First-principles data

Task: estimate the r2SCAN result for Ti6Cu5Al (P4mm).
Answer: density of states within about 0.4 eV of the Fermi energy 0.525 states/eV per atom

Task: estimate the r2SCAN+D4 result for the neutral point defect Te_Hg in Zn₄HgS₂Te₃ (R3m, no. 160) (40-atom cell, from the pure elements).
Answer: energy of formation 1.93 eV

Task: estimate the r2SCAN result for YSc₃GeBiTe₂ (Pm, no. 6).
Answer: transverse elastic wave velocity in the polycrystal 2.608 km s⁻¹ and elastic-constant Debye temperature TD 290.5 K

Q: What does PBEsol give for a slab cut parallel to the (110) plane of CuK₂O₂ (about 11 Å thick (on the ordered crystal's own axes), with Co for the outermost Cu)?
A: The mean nearest-neighbour distance is 2.099 angstrom, the thickness between the outermost atoms is 8.216 angstrom and the shortest interatomic distance between a substituted site and the remainder of the film is 1.707 angstrom.

Q: What does HSE06 give for the neutral point defect V_Te (site 3 of 3) in GaBa₂Te₄ (P2₁/m, no. 11) (28-atom cell, from the pure elements) (remark: doubtful: it includes the strain energy of another functional's geometry)?
A: The energy of formation is 0.66 eV.

Task: estimate the HISS result for the (11-20) surface of NaO (P63/mmc) (9.2 Å film).
Answer: ionization energy 4.75 eV

Q: What does PBEsol give for the (111) surface of Ti3Sb (Pm-3m) (4.7 Å film)?
A: The density of states within about 0.2 eV of the Fermi energy is 1.568 states/eV per atom.

Task: estimate the HSE06 result for the (100) surface of Pt₂Hf (I4/mmm, no. 139) (8.6 Å film) (remark: doubtful: it includes the strain energy of another functional's geometry).
Answer: surface energy per unit area 2.20 J/m²

Task: estimate the LDA result for the (010) surface of Ga₂AgSc₂ (C2/m, no. 12) (6.3 Å film) (remark: doubtful: it includes the strain energy of another functional's geometry).
Answer: surface energy per unit area 1.65 J/m²

Task: estimate the HSE06 result for the neutral point defect V_O (site 1 of 2) in cadmium oxide (Pmmn, no. 59) (24-atom cell, Cd-rich) (remark: doubtful: it includes the strain energy of another functional's geometry).
Answer: energy of formation 0.61 eV

Task: estimate the LDA result for the neutral point defect Nb_Hf in VNb₂HfC₄ (I4/mmm, no. 139) (32-atom cell, from the pure elements) (remark: doubtful: it includes the strain energy of another functional's geometry).
Answer: energy of formation 1.00 eV

Task: estimate the MACE-MPA-0 (machine-learned potential) result for Sb substituting for Si (site 2 of 2) in BaSrMg2Si2 (P4mm) (1 in 16).
Answer: substitutional energy -1.16 eV